## sodalite-type Ca$_{4}$Al$_{6}$O$_{13}$, temperature: 300
Boltzmann equation in PET-MAD, on a structure that the potential relaxed and DFT didn't results
mean phonon thermal conductivity κ$_{ph}$ at 300 K from the Peierls-Boltzmann equation with a learned interatomic potential: 5.10 W/(m K)
BTE-calculated κ$_{latt}$ in the direction of easiest heat flow at 300 K (ML interatomic potential): 5.10 W/(m K)
min. principal κ$_{L}$ (300 K, BTE, MLIP): 5.10 W/(m K)
ratio of κ$_{L}$ along the most conductive direction to that along the least conductive at 300 K (Boltzmann transport, ML interatomic potential): 1.00
MLIP-BTE average κ$_{lat}$ at 300 K with no isotope scattering: 5.11 W/(m K)
mean relative phonon linewidth at 300 K (BTE, machine-learning potential): 1.65 %

## Ag2BeSnTe4 (I-42m)
r²SCAN results
mass per unit volume: 5.84 g/cm^3
formation energy with respect to competing phases: 33 meV per atom
crystal binding energy relative to isolated atoms: 2.94 eV/atom

## TbBr (R-3m), (0001) surface
r2SCAN+D4 results
γ$_{surf}$: 0.09 J/m²

## YNi3ZnAl (P2/m)
r²SCAN results
formation energy from the elements: -0.49 eV/atom

## Ca$_{3}$Bi$_{2}$V$_{3}$O$_{14}$ (P-1, #2)
r²SCAN results
compression modulus: 67 GPa

## Mo6ZnSi (Pm-3)
anisotropic Eliashberg theory in r2SCAN results
anisotropic Eliashberg T$_{c}$ (r2SCAN, with any spin-orbit correction): 0.5 K

## Cu$_{4}$Au$_{3}$Al (P4/mmm, #123)
r²SCAN results
total magnetic moment per atom: 0.00 μB per atom

## MnCr2S4 (C2/m)
r²SCAN results
mass per unit volume: 3.91 g/cm^3
formation energy with respect to competing phases: 32 meV per atom
crystal binding energy relative to isolated atoms: 4.22 eV/atom

## Ag$_{2}$InGaO$_{4}$ (C2/m, #12)
HSE results
calculated smallest direct band-gap energy E$_{g}$,dir: 2.23 eV

## InAsTe$_{3}$ (P2$_{1}$/c, #14)
HSE results
total magnetic moment per atom: 0.00 μB per atom

## MgMnPF (P4/nmm)
r²SCAN results
cell volume per atom: 14.0 A^3/atom

## HfRh$_{3}$B (Pm-3m, #221)
r²SCAN results
compression modulus: 243 GPa